First-principles data

crystal; symmetry; system; functional; remark; surface energy per unit area [J/m2]
Y4Se7; P-4b2; (110) surface; r2SCAN+rVV10; -; 0.70
TlCu4Te3(001) slab; P4/mmm; -; r2SCAN meta-GGA; -; 0.16
LaCuTeSe(110) slab; P21/c; -; r2SCAN+rVV10; -; 0.69
Na8Tl7Ni8FeF48(0001) slab; P312; -; r2SCAN meta-GGA; -; 0.30
Y3CBi(001) slab; Cmmm; -; r2SCAN meta-GGA; -; 0.88
Sc16Al47Si; I4/mmm; (001) surface; r2SCAN meta-GGA; -; 1.39
scheelite-type PrAsO4(213) slab; -; -; r2SCAN meta-GGA; -; 1.15
Ag2PbHgSe2S2(10-1) slab; C2; -; r2SCAN+rVV10; -; 0.43
RbAg3Cu4Al8Te16; I-4; (112) surface; r2SCAN meta-GGA; -; 0.24
ZrTi2N2(01-18) slab; R-3m; -; r2SCAN meta-GGA; -; 2.00
C49 HfSi2(001) slab; -; -; DFT (PBEsol); -; 1.68
LuAuGe(10-12) slab; P63mc; -; r2SCAN meta-GGA; -; 1.19
Cd15Be8RuO24(10-1) slab; P1; -; r2SCAN meta-GGA; may be polar; 0.94
LaPdSn(10-12) slab; P63/mmc; -; r2SCAN meta-GGA; -; 0.81
HfCoGe; Pnma; (101) surface; r2SCAN meta-GGA; -; 1.91
Mg2MoO4; Pbca; (001) surface; r2SCAN+U; -; 1.22
HfNb2C3(131) slab; C2/m; -; r2SCAN meta-GGA; -; 1.67
RbMo3Te3(10-10) slab; P63/m; -; RPBE; -; 0.09
Sc3IrO6(21-34) slab; R-3; -; r2SCAN meta-GGA; -; 1.53
TiMoC2(10-14) slab; R-3m; -; r2SCAN meta-GGA; -; 1.43
NiZr2S4; Cm; (001) surface, no spin; r2SCAN meta-GGA; -; 0.54
Sr7Cu16VSi8Se32(1-11) slab; P1; -; r2SCAN meta-GGA; -; 0.22
Tm2S3(10-2) slab; P21/m; -; r2SCAN meta-GGA; -; 0.77
BaCuScTe3(001) slab; Cmcm; -; r2SCAN+rVV10; -; 0.59
ZrCoCu(301) slab; Imma; -; r2SCAN meta-GGA; -; 1.97
Zr2CoCuSn2(100) slab; I-42d; spin-unpolarized; r2SCAN meta-GGA; -; 1.89
K4SnSe4; Pnma; (100) surface; r2SCAN+rVV10; -; 0.28
Hf5Hg3(301) slab; I4/mcm; -; r2SCAN meta-GGA; -; 1.71
Ba2(CN2)I2(001) slab; C2/m; -; r2SCAN meta-GGA; -; 0.10
Zr2Al3(010) slab; Fdd2; -; r2SCAN+rVV10; -; 2.26
Ba2GaSnN; P21/m; (012) surface; r2SCAN meta-GGA; -; 0.54
BaZnO2(10-10) slab; P3121; -; r2SCAN meta-GGA; -; 0.98